DFT results

amorphous Al2O3 with 7.2 OH per nm², reaction W(CO)6 → W(CO)5* + CO at a full inhibitor layer of aniline (bound by aniline + OH* → C6H6N* + H2O; 4.5 per nm²), 1.11 nm² cell, gas at 10 Pa; transition-state theory on rev-vdW-DF2//r2SCAN+rVV10 (remark: not checked against measurements; from a constrained structure, not a true saddle; one patch of a glass that a learned potential made; the final products' energy is unknown; the slab has a lower form; with estimated vibrations); log₁₀ of the net reaction rate per surface site (s⁻¹) at 150 °C, side reactions ignored: -86.1; log₁₀ of the net reaction rate per surface site (s⁻¹) at 250 °C, side reactions ignored: -69.7; log₁₀ of the net reaction rate per surface site (s⁻¹) at 350 °C, side reactions ignored: -58.6
non-crystalline La₂Si₂O₇, reaction La-O + H2O → La-OH + H-O of one molecule with one La-O bond, at a representative 2.64 Å La–O bond, with the attacked La coordinated by 8 O, and the leaving O by 1 Si and 3 La at 94°, 98° and 113° to that bond; r2SCAN+rVV10 (remark: this method missed its lab check on reaction energies; a learned potential made the glass; other bonds change too; the search is unsure in glasses with a metal; the attacked bond doesn't fully break); overall reaction energy from the free gas molecule and guest-free glass to the product (negative if downhill): -0.31 eV
clean (110) facet of W, reaction Mo(NMe2)4 → C8H23MoN4* + H* (by C-H scission; Mo(NMe2)4 = tetrakis(dimethylamido)molybdenum) at a full inhibitor layer of acetic acid (bound by AcOH → C2H3O2* + ½ H2; 7.4 per nm²), less one molecule per cell,, supercell area of 1.48 nm²; optB88-vdW//r2SCAN+rVV10 (remark: not checked against measurements; an unconfirmed saddle; the inhibitors move aside, over an unknown barrier); transition-state energy referenced to the reactants at infinite separation: 1.64 eV; activation energy from the adsorbed state: 2.24 eV; inhibitor-induced shift in transition-state energy (inhibited minus uninhibited surface, each at its best site): 5.28 eV
a free-standing (001) film of 4 cation layers cut from polar orthorhombic (Pca21) HfO2, polar axis c, with 2 H2O taken up on each face and 1 × (H⁺ taken off on the positive face and H⁺ added on the negative face) per 26 Å² cell; HSE06 on r2SCAN+rVV10 geometries (remark: not checked against measurements; rough, as the bare film leaves this phase); E_ads(H₂O) per cell vs. the bare slab (negative = favourable): -5.024 eV
the reaction SiFI3* → SiFI2* + I* on Si-terminated MnP-type RhSi(011) (axes b < a < c); r2SCAN+rVV10//rev-vdW-DF2 (remark: not checked against measurements); reaction energy relative to isolated adsorbed species, without coadsorbate interactions: -1.67 eV
single Sb atom on freestanding monolayer 1H-WS₂ with an O_S substitutional defect in the upper face; rev-vdW-DF2 on r2SCAN+rVV10 geometries (remark: not checked against measurements; assumes that the spin changes freely); top-to-bottom penetration barrier (Eb) from the as-landed adsorbed state: 7.13 eV; penetration barrier from below, relative to the landing site: 7.02 eV
unsaturated bond on a Si atom bonded to three N atoms, close to the interface of Si₃N₄ on the polar faces of Al₀.₂₅Ga₀.₇₅N, 1.0 Å into the amorphous Si3N4 from interface 2, the N face, (000-1), of Al0.25Ga0.75N against Si3N4, total charge +1, reaction: Si-H + H on an anion → bare Si + H2; HISS (remark: one path at one site in one model; the bonds that change differ from those named; the end is hardly a minimum; not checked against measurements); FS energy vs. bare neutral DB, H₂(g) and a hole at the Al₀.₂₅Ga₀.₇₅N VB edge: -3.17 eV
wurtzite gallium(III) nitride (P6₃mc, #186), substitutional Cr impurity at the Ga site, spin magnetic moments of 2 and 3 μB in charge states +1 and 0, respectively; r2SCAN (remark: such values missed their lab check); emission FWHM at 0 K for hole capture in charge state 0: 0.46 eV
loss of one O atom from adsorbed MoO₂Br₂ to the surface, forming MoOBr₂* and O*, on Si-terminated MoSi₂(112) in the tetragonal phase; harmonic transition-state theory on r2SCAN+rVV10//rev-vdW-DF2 (remark: the same calculation in rev-vdW-DF2 missed its lab check on barriers); log10 of the forward rate coefficient in s⁻¹ at 200 °C: 12.6; log10 of the forward rate coefficient in s⁻¹ at 300 °C: 12.6; log10 of the forward rate coefficient in s⁻¹ at 400 °C: 12.6; log10 of the backward rate constant in site⁻¹ s⁻¹ at 300 °C and unit coverages: 5.6; log10 of the reactive sticking coefficient at 300 °C: 0.0
Mo_ads on the Se surface of free-standing monolayer 2H-MoSSe (Janus); rev-vdW-DF2 (remark: the same atoms are lower as another defect; not checked against measurements); binding energy of the free neutral atom to the sheet (positive if bound): 1.04 eV
Cl at the (11-21)[1-100] symmetric tilt grain boundary in hcp Ru, one solute atom per 0.84 nm²; RPBE (remark: the same calculation in r2SCAN missed its lab check); lowest segregation energy, referenced to a substitutional site in bulk Ru (negative values favour segregation): -1.00 eV
Y-doped polar orthorhombic HfO₂ (Pca2₁) with Y on 12.5% of cation sites and charge-compensating vacancies on 3.12% of O sites, stress-free, single Hf₂₈Y₄O₆₂ special quasirandom structure, lowest-barrier path found without constraints for polarization reversal in 32 formula units; PBEsol (remark: not checked against measurements; its saddle is one of uniform reversal); ferroelectric switching barrier: 32.9 meV per formula unit
SOCl₂ on a clean silicon (100) surface, p(2×2) reconstruction with asymmetric (buckled) dimers, coverage 0.85 per nm², reacted: split into SO (on Si) and 2 × Cl (on Si), 2 S-Cl bonds opened; ωB97M-V//r2SCAN+rVV10 (remark: the same calculation in r2SCAN+rVV10 missed its lab check; other products may be lower); adsorption energy of the reacted state relative to the gas-phase molecule (negative if exothermic): -7.38 eV
gas-phase dissociative electron attachment e⁻ + MoCl2(OEt) → MoCl(OEt)⁻ + Cl; PBE0-D3(BJ)//ωB97X-D3(BJ) (remark: not checked against measurements); Eth (thermochemical, 0 K): 2.77 eV
Cu (copper) (Fm-3m, #225), substitutional Pt on the Cu site at the 1/2⟨110⟩ edge dislocation, b = 1/2⟨110⟩, line direction ⟨112⟩, slip plane (111), defect spacing of 8.7 Å along the line; PBEsol; distance between Pt and its closest neighboring atom at the core: 2.51 angstrom; Löwdin Q(Pt), core site: -0.26 e; distance of the lowest-energy site from the dislocation core centre: 4.3 angstrom; ΔV/V (Voronoi) of its most favorable site in the clean core: 5.9 %
post-perovskite NaIrO₃, r2SCAN-relaxed structure, a < c < b; HSE06 + Boltzmann transport with a constant relaxation time (remark: the same calculation in r2SCAN missed its lab check on Hall coefficients for a constant mean free path; so anisotropic that a polycrystal's value can lie far from the mean; numerically unsure, as it hardly conducts in one direction); 295 K ordinary Hall coeff. (low field, B along a, − for electrons, + for holes): -3.76 ×10⁻¹⁰ m³/C; low-field Hall coefficient R0 for H ∥ b at T = 295 K: -1.44 ×10⁻¹⁰ m³/C; weak-field ordinary Hall constant at 295 K for a c-axis field (positive if hole-like): 2.82 ×10⁻¹⁰ m³/C; direction-averaged ordinary low-field Hall coefficient RH at 295 K (negative for electrons): -0.792 ×10⁻¹⁰ m³/C
gas-phase reaction LaCl3(NH2Me) → LaCl3 + MeNH2; a collision-limit estimate on CCSD(T)//PBE0-D3(BJ) (remark: not checked against measurements); log10(k∞,max/s⁻¹) at 200 °C: 3.4; log10(k∞,max/s⁻¹) at 300 °C: 6.0; log10(k∞,max/s⁻¹) at 400 °C: 7.8
vapor-phase conversion of Rh(CH₂CHCH₂)₃ and SiH₂Cl₂ into RhH(CH₂CHCH₂)₂ and SiHCl₂CH₂CHCH₂ by exchange of ligands; transition-state theory with Eckart tunneling on ωB97M-V//ωB97X-D3(BJ) (remark: not checked against measurements; part of the path wasn't followed, so the barrier may be higher); log10 per-collision reaction probability (HPL, 100 °C): -16.6; log10 per-collision reaction probability (HPL, 200 °C): -14.4; log10 per-collision reaction probability (HPL, 300 °C): -12.9; log10 per-collision reaction probability (HPL, 400 °C): -11.9
(110)-oriented 180° domain boundary in polar orthorhombic Hf₀.₇₅Zr₀.₂₅O₂, space group Pca2_1, with the tetragonal pattern kept and the polar layers in register, cations ordered with one Zr in each 12-atom cell; PBEsol (remark: not checked against measurements); domain wall energy density: 341 mJ/m²; areal energy barrier for the whole domain wall to move by one step, oxygen not leaving its cation tetrahedron: 64.6 mJ/m²; polarization change across the domain wall, O staying in its cation tetrahedron: 108.8 μC/cm2
coincidence interface of Si-terminated CoSi2(111) with N-terminated wurtzite AlN(000-1), 9:13 coincidence cell, rotation angle 13.9°, AlN strained by 0.7% and 0.7%; PBEsol (remark: not checked against measurements; an idealized interface); energy per unit area to cleave the CoSi₂ just behind its interfacial layer: 3.02 J m⁻²
amorphous SiO2 of low density, one NH3 molecule, at one cell's bottleneck, in a ring of 9 Si and 9 O atoms, centred 2.26 Å from the nearest atom of the undisturbed glass, closest contact H to O 2.16 Å; PBE0-D3(BJ) on r2SCAN+rVV10 geometries (remark: not checked against measurements; the glass is a bond-switching model; a lower path may be missing); activation energy for permeation, from the gas phase to the top of the easiest path through the glass: 0.25 eV; diffusion barrier (highest point on the lowest-barrier path through the glass, relative to the lowest-energy site): 1.00 eV
C4* (star) → CCC* + C* on Mo(110), star-C4: three bare carbon atoms around a fourth; harmonic transition-state theory on r2SCAN+rVV10//rev-vdW-DF2 (remark: the same calculation in rev-vdW-DF2 missed its lab check on barriers); log10 of the forward rate coefficient in s⁻¹ at 200 °C: 10.5; log10 of the forward rate coefficient in s⁻¹ at 300 °C: 11.0; log10 of the forward rate coefficient in s⁻¹ at 400 °C: 11.3; log10 of the backward rate constant in site⁻¹ s⁻¹ at 300 °C and unit coverages: -4.5
gaseous (CF3)2CHOH, name: hexafluoroisopropanol; ωB97X-D3(BJ); E_ZPE: 1.716 eV
InGaZnO₄ (IGZO) (P2/m, #10), complex of a substitutional Hf impurity at the In site and a substitutional Hf impurity at the In site, Ga and Zn ordered in rows, charge +2, on the In site with 6 O at 2.17 to 2.23 Å, atom: Hf with 7 O at 2.08 to 2.30 Å, part of the defect; PBEsol ΔSCF on r2SCAN geometries (remark: such values missed their lab check, which had only other elements; the frozen core may make Hf's shifts 10 to 20% too large); Hf 4f core-level binding energy shift relative to substitutional Hf on the Ga site in charge state +1: 0.61 eV